Crystal, Symmetry, Case, Functional, Remark, Result
Rb4AuCl3, "Cmmm, no. 65", -, DFT-PBEsol, -, V/N 36.4 Å³ per atom
CdHgZn2Se4, "P-42m, no. 111", shear strain of +1.5% between the [110] and [001] directions, DFT-PBEsol, without LO-TO splitting, highest Γ-point phonon frequency 203 cm^-1
SrGe2S3, P-3m1, -, PET-OMat-S (machine-learned potential), -, minimum optical phonon frequency ω_min at the Γ point (imaginary modes negative) -82.34 cm^-1
BaCaIrGa, "R3m, no. 160", -, WC, doubtful, mean magnitude of the group velocity on the Fermi surface 2.226 10⁵ m/s
Hf2PtS6, "P-3m1, no. 164", -, rVV10, without LO-TO splitting, highest Γ-point phonon frequency 323 cm^-1
InGeSbTe3, "P3m1, no. 156", -, SevenNet-0 (machine-learned potential), -, V/N 31.6 Å³ per atom
SrLu2O4, "Fd-3m, no. 227", -, mBJ, -, calculated band gap 5.52 eV
Sc3As2S, "P-3m1, no. 164", "+3.6% (0001) biaxial strain, out-of-plane dimension fixed", DFT-HSE06, -, minimum optical phonon frequency ω_min at the Γ point (imaginary modes negative) 102.3 cm^-1
hexagonal MoP, -, (0001)-plane biaxial strain: +0.5%, DFT-PBEsol, -, ρ0λ within the basal plane 12.48 10⁻¹⁶ Ω m²; product of resistivity and electron mean free path along the c direction 9.010 10⁻¹⁶ Ω m²; strain-induced change in total energy 0.888 meV/atom; half-trace of the in-plane stress tensor (compression negative) 1.953 GPa
TiAu2Cu, "P4/mmm, no. 123", -, DFT-PBEsol, without LO-TO splitting, highest Γ-point phonon frequency 208 cm^-1
Si3GeSn2, "I-4m2, no. 119", -, TASK, -, "calculated direct gap Eg,dir 0.840 eV"
ZrW2N3, "R32, no. 155", -, DFT-r2SCAN, -, V/N 10.8 Å³ per atom